DFT results

According to r2SCAN, NaGd(SeO4)2 (#2) has a depth of the other spin channel's band edge below the valence band maximum of 0.01 eV and an energy of the other spin channel's band edge above the conduction band minimum of 0.04 eV.

At the r2SCAN+U level, the potassium tungsten fluoride K3WF7 (#8) shows a depth of the other spin channel's band edge below the valence band maximum of 2.72 eV and an energy of the other spin channel's band edge above the conduction band minimum of 0.18 eV.

At the r2SCAN+rVV10 level, the potassium lithium gadolinium chloride K2LiGdCl6 (#225) shows a depth of the other spin channel's band edge below the valence band maximum of 0.00 eV and an energy of the other spin channel's band edge above the conduction band minimum of 0.95 eV.

At the r2SCAN+U level, CaMg30CoO32 (P4/mmm) shows a depth of the other spin channel's band edge below the valence band maximum of 0.02 eV and an energy of the other spin channel's band edge above the conduction band minimum of 1.15 eV.

At the r2SCAN+rVV10 level, C12H12AgCuN3O7 (P-1) shows a depth of the other spin channel's band edge below the valence band maximum of 0.13 eV and an energy of the other spin channel's band edge above the conduction band minimum of 1.07 eV.

According to r2SCAN+U, Sr6ScCr(BO3)6 (#148) has a depth of the other spin channel's band edge below the valence band maximum of 0.54 eV and an energy of the other spin channel's band edge above the conduction band minimum of 0.62 eV.

At the r2SCAN+U level, the zinc iron vanadium oxide ZnFeVO4 (#12) shows a depth of the other spin channel's band edge below the valence band maximum of 1.24 eV and an energy of the other spin channel's band edge above the conduction band minimum of 1.42 eV.

At the r2SCAN+U level, the potassium cadmium uranium chloride KCdUCl6 (#163) shows a depth of the other spin channel's band edge below the valence band maximum of 3.17 eV and an energy of the other spin channel's band edge above the conduction band minimum of 0.08 eV.

According to r2SCAN, the europium zinc niobium oxide Eu3ZnNb2O9 (#164) has a depth of the other spin channel's band edge below the valence band maximum of 3.00 eV and an energy of the other spin channel's band edge above the conduction band minimum of 0.17 eV.

According to r2SCAN+U, RbCe2Br6 (C2/c) has a depth of the other spin channel's band edge below the valence band maximum of 4.39 eV and an energy of the other spin channel's band edge above the conduction band minimum of 0.71 eV.

According to r2SCAN+U, the strontium vanadium oxide SrVO3 (#11) has a depth of the other spin channel's band edge below the valence band maximum of 2.31 eV and an energy of the other spin channel's band edge above the conduction band minimum of 0.66 eV.

At the r2SCAN+U level, the francium cerium silver iodide Fr2CeAgI6 (#225) shows a depth of the other spin channel's band edge below the valence band maximum of 0.27 eV and an energy of the other spin channel's band edge above the conduction band minimum of 0.90 eV.

At the r2SCAN+U level, Sr4Fe3IrO12 (P4/m) shows a depth of the other spin channel's band edge below the valence band maximum of 0.22 eV and an energy of the other spin channel's band edge above the conduction band minimum of 0.14 eV.

According to r2SCAN+U, copper(II) niobate (CuNb2O6) (#5) has a depth of the other spin channel's band edge below the valence band maximum of 0.31 eV and an energy of the other spin channel's band edge above the conduction band minimum of 1.03 eV.

According to r2SCAN+rVV10, Rb3PbNp3Se8 (R-3m) has a depth of the other spin channel's band edge below the valence band maximum of 0.52 eV and an energy of the other spin channel's band edge above the conduction band minimum of 1.01 eV.

According to r2SCAN+U, Mn2TeO6 (Pbcm) has a depth of the other spin channel's band edge below the valence band maximum of 1.12 eV and an energy of the other spin channel's band edge above the conduction band minimum of 1.24 eV.